First-principles data

Within PBEsol, Ni$_{3}$In$_{2}$Se$_{2}$ shandite is found to have a λ⟨ω²⟩ of 93 meV² and a logarithmic average phonon frequency ω$_{log}$ of 13.0 meV.
PbBi2O4 (Cmc21) was studied in HSE06, where its computed energy band gap equals 2.66 eV.
Within PBEsol with the coupling to phonons, ZrBeZn (P6$_{3}$mc, hexagonal) is found to have an electronic specific heat coefficient γ of 2.50 mJ/(mol K²).
elpasolite K$_{2}$NaAlH$_{6}$ was studied in HSE06, where its computed energy band gap equals 3.51 eV.
Within HSE06, InBF$_{4}$ (F$\bar{4}$3m, cubic) is found to have a formation energy of -2.65 eV per atom.
TlTe2 (C2/c) was studied in r2SCAN+rVV10, where its average volume per atom equals 36.8 A^3/atom.
NaHgVO$_{4}$ (Cmcm, orthorhombic) was studied in HSE06, where its computed energy band gap equals 3.84 eV.
MgHSCl (Pmn2$_{1}$, orthorhombic) was studied in LDA, where its inverse absorption coefficient α⁻¹ at 30.4 nm from time-dependent density functional theory equals 367.1 nm, its inverse absorption coefficient α⁻¹ at 58.4 nm from time-dependent density functional theory equals 17.0 nm, its 30.4 nm reflectivity calculated with time-dependent DFT equals 0.20 %, its 58.4 nm reflectivity calculated with time-dependent DFT equals 8.2 % and its attenuation length at λ = 30.4 nm normalized to its value at λ = 58.4 nm equals 21.5.
LaZnAsO (R$\bar{3}$m, rhombohedral) was studied in r²SCAN, where its formation energy equals -2.06 eV per atom.
Within phonons alone in PBEsol, at 300 K, ZrNbTlC (P-6m2) is found to have an electron MFP at 300 K of 9.3 nm.
RbInSi$_{2}$S$_{6}$ (P1, triclinic) was studied in HSE06, where its computed lowest direct bandgap equals 4.14 eV.
Mg$_{2}$PaN$_{3}$ (C2/m, monoclinic) was studied in r²SCAN, where its computed Kane energy E$_{P}$ of the lowest direct interband transition equals 0.00 eV.
Within r²SCAN, InS (Pnma) is found to have a net magnetic moment μ of 0.00 μB per atom.
KAgF$_{4}$ (I4/mcm, tetragonal) was studied in G0W0 from r2SCAN (with r2SCAN's spin-orbit coupling added), where its computed lowest direct energy gap at the G0W0 level including spin–orbit interaction equals 5.85 eV and its computed difference between the direct and fundamental band gaps (G0W0+SOC) equals 0.12 eV.
Within r²SCAN, Rb3TeO3F3 (R3) is found to have a formation energy of -2.13 eV per atom.
Within r²SCAN, VSb (Cmcm, orthorhombic) is found to have an average volume per atom of 21.0 A^3/atom.
Within r2SCAN+rVV10, Cs4Ge2BrCl7 (Cm) is found to have an average volume per atom of 34.6 A^3/atom.
LuCd$_{2}$Sn (P4/mmm, tetragonal) was studied in r2SCAN+rVV10, where its formation energy equals -0.40 eV per atom.
Within derived from r2SCAN and from Eliashberg theory (on PBEsol's linear response), LiScIrSn (F$\bar{4}$3m, cubic) is found to have a thermodynamic critical field μ₀H_c(T = 0 K) of 3 mT.
ScOI (Pmmn, orthorhombic) was studied in DD-r2SCANH with spin-orbit coupling, where its E$_{g}$^dir − E$_{g}$ (DD-r2SCANH) equals 0.00 eV.
Within r2SCAN, for the best-conducting or the mean polarisation, L10 TiGa (P4/mmm) (remark: above a zero of ε1 at 1.23 eV that is too damped to count) is found to have a lowest plasmon resonance energy (max-conductivity or avg. polarization) of 15.91 eV.
Y$_{2}$GeI$_{2}$ (R$\bar{3}$m, rhombohedral) was studied in r2SCAN+rVV10, where its electron effective mass for density of states calculations equals 1.93 m_e, its m*$_{e}$ along the lightest axis equals 0.26 m_e, its heaviest principal electron mass equals 10.7 m_e, its energy of the next band above the CBM at the same k-point, relative to the CBM equals 2.44 eV, its DOS effective mass m$_{d}$* for holes equals 1.96 m_e and its smallest principal effective mass of holes equals 0.64 m_e.
Within r2SCAN+rVV10, KSn$_{2}$I$_{5}$ (I4/mcm, tetragonal) is found to have an electron effective mass for density of states calculations of 0.85 m_e, a m*$_{e}$ along the lightest axis of 0.21 m_e, an energy of the next band above the CBM at the same k-point, relative to the CBM of 0.64 eV, a DOS effective mass m$_{d}$* for holes of 4.72 m_e, a smallest principal effective mass of holes of 1.41 m_e and a largest principal effective mass of holes of 2.50 m_e.
Within r2SCAN+rVV10, Th$_{2}$Sb$_{3}$Se (P4mm, tetragonal) is found to have a net magnetic moment μ of 0.00 μB per atom.